Simulation summary

orthorhombic Ti$_{3}$Sn [Pmmn, orthorhombic], -1% strain applied along the [001] axis | r2SCAN | density of states within about 0.2 eV of the Fermi level: 1.050 states/eV per atom | energy relative to the unstrained cell: 1.163 meV/atom | uniaxial stress, positive in tension: -1.825 GPa
tetragonal Ti$_{2}$ZrCo$_{3}$ [P4/mmm, tetragonal] | PBEsol+SOC | density of states within about 0.2 eV of the Fermi level: 0.885 states/eV per atom
orthorhombic TiTaCo$_{5}$Pt [Pmm2, orthorhombic] | BLYP | density of states within about 0.2 eV of the Fermi level: 1.095 states/eV per atom
orthorhombic Pd$_{3}$S [Cmcm, orthorhombic], +3% strain applied along the [100] axis | v2-sregTM | density of states within about 0.2 eV of the Fermi level: 0.415 states/eV per atom
orthorhombic MoCoNiSi$_{6}$ [Imm2, orthorhombic] | LDA | density of states within about 0.2 eV of the Fermi level: 0.296 states/eV per atom
Rh3Co4Pt [Pmm2] | mBEEF | density of states within about 0.2 eV of the Fermi level: 0.877 states/eV per atom | spin polarisation near the Fermi level: -28.67 % | largest spin moment on one atom: 2.103 μB
tetragonal Hf$_{5}$Cd$_{4}$Al [P4/mmm, tetragonal], (001)-plane biaxial strain: +1.5%, cell clamped out of plane | HSE06 | density of states within about 0.2 eV of the Fermi level: 0.733 states/eV per atom | energy relative to the unstrained cell: 6.169 meV/atom | mean in-plane stress, positive in tension: 2.934 GPa
trigonal RuRh [P$\bar{3}$m1, trigonal], +3% strain applied along the [11$\bar{2}$0] axis | LAK | density of states within about 0.2 eV of the Fermi level: 1.198 states/eV per atom
orthorhombic Ag$_{4}$InSn$_{2}$Sb [Pmm2, orthorhombic] | r2SCAN | density of states within about 0.2 eV of the Fermi level: 0.356 states/eV per atom
trigonal Sn$_{3}$SeTe$_{5}$ [P3m1, trigonal] | rev-vdW-DF2 | density of states within about 0.2 eV of the Fermi level: 0.602 states/eV per atom
trigonal Lu$_{3}$PBi$_{2}$ [P$\bar{3}$m1, trigonal], -1.5% (0001) biaxial strain | vdW-DF-cx | density of states within about 0.2 eV of the Fermi level: 0.240 states/eV per atom
orthorhombic HfTi$_{3}$C$_{4}$ [Pmmm, orthorhombic] | WC | density of states within about 0.2 eV of the Fermi level: 0.287 states/eV per atom
tetragonal LaFeSi$_{3}$ [I4mm, tetragonal], -3% strain applied along the [110] axis | HSE06 | density of states within about 0.2 eV of the Fermi level: 0.313 states/eV per atom
CsCl-type PbSe, at a pressure of 4 GPa | PBEsol (remark: doubtful) | density of states within about 0.2 eV of the Fermi level: 0.484 states/eV per atom
tetragonal KFe$_{2}$S$_{2}$ [I4/mmm, tetragonal] | r2SCAN | density of states within about 0.2 eV of the Fermi level: 0.350 states/eV per atom
monoclinic ZrTi$_{3}$Co$_{2}$Si$_{2}$ [Pm, monoclinic], with the lattice vectors of ZrTi$_{3}$Co$_{2}$Ge$_{2}$ | r2SCAN | density of states within about 0.2 eV of the Fermi level: 0.906 states/eV per atom
rhombohedral LaNiO$_{3}$ [R$\bar{3}$c, rhombohedral], +2.4% strain applied along the [1$\bar{1}$00] axis | LDA (remark: doubtful: the average over energy may be far from the value at the Fermi level itself, and can even change the other way) | density of states within about 0.2 eV of the Fermi level: 0.389 states/eV per atom
orthorhombic BaCu$_{2}$BiSb [Pmmn, orthorhombic] | r2SCAN (remark: doubtful) | density of states within about 0.2 eV of the Fermi level: 0.343 states/eV per atom
cubic RuCuP [F$\bar{4}$3m, cubic], with the lattice vectors of RuPtP | LDA | density of states within about 0.2 eV of the Fermi level: 0.526 states/eV per atom | mean Fermi velocity: 5.884 10⁵ m/s
rhombohedral ZnCo$_{2}$CrO$_{6}$ [R3, rhombohedral], with the lattice vectors of ZnMn$_{2}$CrO$_{6}$ | PBEsol | density of states within about 0.2 eV of the Fermi level: 0.520 states/eV per atom | spin polarisation near the Fermi level: 96.47 % | largest spin moment on one atom: 1.973 μB
V3Zn [Pm-3m], on the lattice of V3Ag | PBEsol | density of states within about 0.2 eV of the Fermi level: 1.455 states/eV per atom | mean Fermi velocity: 2.349 10⁵ m/s | spin polarisation near the Fermi level: -5.10 % | largest spin moment on one atom: 0.267 μB
orthorhombic RuNi$_{3}$Ge$_{2}$Si$_{2}$ [Amm2, orthorhombic], -2% strain applied along the [010] axis | SG4 | density of states within about 0.2 eV of the Fermi level: 0.235 states/eV per atom
orthorhombic Ti$_{2}$Pb [Cmcm, orthorhombic] | PBEsol | density of states within about 0.2 eV of the Fermi level: 1.171 states/eV per atom
tetragonal VZnGa$_{2}$ [I$\bar{4}$m2, tetragonal], [001] axis strained by +2.4%, remaining dimensions unchanged | r2SCAN | density of states within about 0.2 eV of the Fermi level: 0.425 states/eV per atom | mean Fermi velocity: 4.252 10⁵ m/s | energy relative to the unstrained cell: 5.806 meV/atom | uniaxial stress, positive in tension: 5.184 GPa